Computed values

- AgKFr₂F₆ (Fm-3m, no. 225): r²SCAN convex hull distance ΔE_hull 0.0 meV per atom, calculated density 5.85 g/cm³, spin-orbit-corrected formation energy per atom -2.344 eV/atom
- Rb₂CuFeC₆N₆ (I4/mmm, no. 139): r²SCAN in-plane (ab) hole effective mass 2.9 m0, hole mass parallel to the c-axis 4.1 m0
- Y2MnNiGe4 (Amm2): r²SCAN magnetization M 0.00 μB/atom
- Rh₄ZrSc₃ (R-3m, no. 166): r²SCAN Sc 3d orbital occupancy per atom 1.8, centroid of the occupied Sc 3d PDOS (EF = 0) -2.86 eV, Zr 4d orbital occupancy per atom 2.9, centroid of the occupied Zr 4d PDOS (EF = 0) -3.24 eV, Rh 4d orbital occupancy per atom 8.4, centroid of the occupied Rh 4d PDOS (EF = 0) -3.15 eV
- Hf₂MgP₃ (P-3m1, no. 164): r²SCAN Hf 5d orbital occupancy per atom 3.0, P 3p orbital occupancy per atom 4.1, centroid of the occupied P 3p PDOS (EF = 0) -3.52 eV
- CuRh₄Sc₅ (P4/mmm, no. 123): r²SCAN reflectivity (450 nm) 31 %, reflectivity (550 nm) 44 %, reflectivity (633 nm) 59 %, reflectivity (650 nm) 63 %
- GaZn₂Y₅ (I4/mcm, no. 140): r²SCAN magnetization M 0.05 μB/atom
- CuRh₃Ca₂Ge₄ (P-4m2, no. 115): r²SCAN reflectivity (450 nm) 44 %, reflectivity (550 nm) 55 %, reflectivity (633 nm) 70 %, reflectivity (650 nm) 72 %